{"compound": "the gas-phase ligand exchange SiH2I2 + AlI3 → SiHI3 + AlHI2", "method": "CCSD(T)//ωB97X-D3(BJ)", "remark": "not checked against measurements", "ΔHr(T = 298 K) [kJ mol⁻¹]": 65.8}
{"compound": "gas-phase abstraction Rh(acac)(cod) + CH3 → Rh(cyclo[CH2CH2CHCHCH2CHCHCH])(acac) + CH4", "system": "acac: acetylacetonate, cod: 1,5-cyclooctadiene", "method": "ωB97M-V//ωB97X-D3(BJ)", "remark": "this method missed its lab check on transition metals' reaction enthalpies", "ΔHr(T = 298 K) [kJ mol⁻¹]": -69.5, "reaction Gibbs free energy (T = 100 °C, p = 1 bar) [kJ mol⁻¹]": -72.7, "reaction Gibbs free energy (T = 200 °C, p = 1 bar) [kJ mol⁻¹]": -73.4, "reaction Gibbs free energy (T = 300 °C, p = 1 bar) [kJ mol⁻¹]": -73.9, "reaction Gibbs free energy (T = 400 °C, p = 1 bar) [kJ mol⁻¹]": -74.5}
{"compound": "protonolysis reaction TaH3Br2(g) + H2(g) → TaH4Br(g) + HBr(g)", "method": "ωB97M-V//ωB97X-D3(BJ)", "remark": "this method missed its lab check on transition metals' reaction enthalpies", "ΔHr(T = 298 K) [kJ mol⁻¹]": 186.3, "reaction Gibbs free energy (T = 100 °C, p = 1 bar) [kJ mol⁻¹]": 175.4, "reaction Gibbs free energy (T = 200 °C, p = 1 bar) [kJ mol⁻¹]": 172.3, "reaction Gibbs free energy (T = 300 °C, p = 1 bar) [kJ mol⁻¹]": 169.3, "reaction Gibbs free energy (T = 400 °C, p = 1 bar) [kJ mol⁻¹]": 166.4}
{"compound": "gas-phase ligand exchange Hf(N(CH3)2)3Cp + Si2H6 → HfH(N(CH3)2)2Cp + CH3N(CH3)SiH2SiH3", "method": "PBE0-D3(BJ)//ωB97X-D3(BJ)", "remark": "not checked against measurements", "ΔHr(T = 298 K) [kJ mol⁻¹]": 46.1}
{"compound": "gas-phase protolysis Ru(CH3)Cp(CO)2 + CH3OH → Ru(CH3O)(CH3)(CO)2 + CpH", "method": "r²SCAN-D4//ωB97X-D3(BJ)", "remark": "the same calculation in ωB97M-V missed its lab check on transition metals' reaction enthalpies", "ΔHr(T = 298 K) [kJ mol⁻¹]": 145.9}
{"compound": "protonolysis reaction Ta(CH3O)3(OH)2(g) + H2O(g) → Ta(CH3O)2(OH)3(g) + CH3OH(g)", "method": "r²SCAN-D4//ωB97X-D3(BJ)", "remark": "the same calculation in ωB97M-V missed its lab check on transition metals' reaction enthalpies", "ΔHr(T = 298 K) [kJ mol⁻¹]": 9.0}
{"compound": "gas-phase reaction of Rh(CH2CHCH2)(CO)2 with PH3 giving the oxidative-addition product RhH(CH2CHCH2)(PH2)(CO)2", "method": "r²SCAN-D4//ωB97X-D3(BJ)", "remark": "the same calculation in ωB97M-V missed its lab check on transition metals' reaction enthalpies; a species has a lower, rearranged form", "ΔHr(T = 298 K) [kJ mol⁻¹]": 10.6}
{"compound": "gas-phase formation of RuH2(O)F2 and SiH3F from RuH(O)F3 and SiH4 via ligand exchange", "method": "r²SCAN-D4//ωB97X-D3(BJ)", "remark": "not checked against measurements; a species has a lower, rearranged form", "ΔHr(T = 298 K) [kJ mol⁻¹]": -137.2}
{"compound": "gas-phase ligand exchange WH2Cp2 + SiH2I2 → WHCp2I + SiH3I", "method": "r²SCAN-D4//ωB97X-D3(BJ)", "remark": "not checked against measurements", "ΔHr(T = 298 K) [kJ mol⁻¹]": -3.9}
{"compound": "protonolysis reaction Ni(CH2CHCH2)2(g) + CH3SH(g) → Ni(CH2CHCH2)(CH3S)(g) + CH3CHCH2(g)", "method": "CCSD(T)//ωB97X-D3(BJ)", "remark": "the same calculation in ωB97M-V missed its lab check on transition metals' reaction enthalpies; a large T1 diagnostic", "ΔHr(T = 298 K) [kJ mol⁻¹]": 11.4}
{"compound": "the gas-phase protolysis PtCl2(CO)2 + CH3SH → Pt(CH3S)Cl(CO)2 + HCl", "method": "CCSD(T)//ωB97X-D3(BJ)", "remark": "the same calculation in ωB97M-V missed its lab check on transition metals' reaction enthalpies", "ΔHr(T = 298 K) [kJ mol⁻¹]": -7.7}
{"compound": "gas-phase silylation Cu(dmap)2 + SiHCl3 → Cu(SiCl3)(dmap) + Hdmap", "system": "Hdmap: 1-dimethylamino-2-propanol, dmap: 1-dimethylamino-2-propoxide", "method": "PW6B95-D3(BJ)//ωB97X-D3(BJ)", "remark": "not checked against measurements", "ΔHr(T = 298 K) [kJ mol⁻¹]": 71.0}
{"compound": "the gas-phase protolysis BBr2I + HI → BBrI2 + HBr", "method": "CCSD(T)//ωB97X-D3(BJ)", "ΔHr(T = 298 K) [kJ mol⁻¹]": 11.9}
{"compound": "the gas-phase ligand exchange Ni(dmap)2 + Si2H6 → NiH(dmap) + CH3N(CH3)CH2CH(CH3)OSiH2SiH3", "system": "dmap: 1-dimethylamino-2-propoxide", "method": "PW6B95-D3(BJ)//ωB97X-D3(BJ)", "remark": "not checked against measurements", "ΔHr(T = 298 K) [kJ mol⁻¹]": 81.0}
{"compound": "the gas-phase ligand exchange TiH3Br + AlH3 → TiH4 + AlH2Br", "method": "PBE0-D3(BJ)//ωB97X-D3(BJ)", "remark": "not checked against measurements", "ΔHr(T = 298 K) [kJ mol⁻¹]": 51.2}
{"compound": "the gas-phase protolysis AlH(CH3)Cl + HCl → AlHCl2 + CH4", "method": "r²SCAN-D4//ωB97X-D3(BJ)", "ΔHr(T = 298 K) [kJ mol⁻¹]": -157.4}
{"compound": "gas-phase abstraction from SiCl(CH3)3 by GeH3 to form Si(CH3)3 and GeH3Cl", "method": "r²SCAN-D4//ωB97X-D3(BJ)", "ΔHr(T = 298 K) [kJ mol⁻¹]": 81.6}
{"compound": "gas-phase reaction HfCpCl3 + HOSiH2OSiH2OH → Hf(OSiH2OSiH2OH)CpCl2 + HCl", "system": "second reactant: a molecular model of a pair of neighbouring silanols; surface modeled: silica", "method": "PW6B95-D3(BJ)//ωB97X-D3(BJ)", "remark": "not checked against measurements; the new group bends back onto the metal, which a surface may not allow", "ΔHr(T = 298 K) [kJ mol⁻¹]": -23.7}
{"compound": "the gas-phase protolysis AlF3 + CH3CH2OH → Al(CH3CH2O)F2 + HF", "method": "CCSD(T)//ωB97X-D3(BJ)", "ΔHr(T = 298 K) [kJ mol⁻¹]": 42.2}
{"compound": "protonolysis reaction TaCl3I2(g) + HI(g) → TaCl2I3(g) + HCl(g)", "method": "r²SCAN-D4//ωB97X-D3(BJ)", "remark": "the same calculation in ωB97M-V missed its lab check on transition metals' reaction enthalpies", "ΔHr(T = 298 K) [kJ mol⁻¹]": 15.4}
{"compound": "gas-phase abstraction from CoH(PF3)4 by CH3 to form Co(PF3)4 and CH4", "method": "ωB97M-V//ωB97X-D3(BJ)", "remark": "this method missed its lab check on transition metals' reaction enthalpies", "ΔHr(T = 298 K) [kJ mol⁻¹]": -158.0, "reaction Gibbs free energy (T = 100 °C, p = 1 bar) [kJ mol⁻¹]": -162.6, "reaction Gibbs free energy (T = 200 °C, p = 1 bar) [kJ mol⁻¹]": -163.3, "reaction Gibbs free energy (T = 300 °C, p = 1 bar) [kJ mol⁻¹]": -163.6, "reaction Gibbs free energy (T = 400 °C, p = 1 bar) [kJ mol⁻¹]": -163.7}
{"compound": "protonolysis reaction BCl(CH3)2(g) + HCl(g) → BCl2CH3(g) + CH4(g)", "method": "r²SCAN-D4//ωB97X-D3(BJ)", "ΔHr(T = 298 K) [kJ mol⁻¹]": -81.6}
{"compound": "gas-phase protolysis TiCpCl3 + HBr → TiCpBrCl2 + HCl", "method": "CCSD(T)//ωB97X-D3(BJ)", "remark": "the same calculation in ωB97M-V missed its lab check on transition metals' reaction enthalpies", "ΔHr(T = 298 K) [kJ mol⁻¹]": -6.1}
{"compound": "protonolysis reaction BH(CH3)2(g) + H2(g) → BH2CH3(g) + CH4(g)", "method": "CCSD(T)//ωB97X-D3(BJ)", "ΔHr(T = 298 K) [kJ mol⁻¹]": -4.0}